## K2MoBr4Cl2 (space group C2/m)
r²SCAN+U+rVV10 results
energy above the hull (EAH): 15 meV atom⁻¹
D_calc: 3.59 g/cm3

## CsCeS₂Cl (space group P2₁/m, monoclinic)
r²SCAN+rVV10 results
hole effective mass along the a axis: 1.7 m0
b-axis hole mass m_h,b: 4.4 m0

## lutetium yttrium oxide (LuYO₃) (space group P6₃/mmc, hexagonal)
r2SCAN results
EFG tensor eigenvalue V_zz for Lu: -21.8 ×10²¹ V/m²
EFG asymmetry parameter η at the Lu site: 0.00
absolute value of the nuclear quadrupole coupling constant of lutetium: 1839 MHz
highest NQR transition frequency for Lu: 394 MHz
EFG tensor eigenvalue V_zz for Y: 13.6 ×10²¹ V/m²
EFG asymmetry parameter η at the Y site: 0.00

## Y-Fe-Al compound YFe₂Al₁₀ (space group Cmcm, orthorhombic)
r2SCAN results
largest sphere-integrated spin magnetic moment: 0.85 μB
ΔE (lowest non-altermagnetic order minus lowest altermagnetic order): -5.1 meV per magnetic atom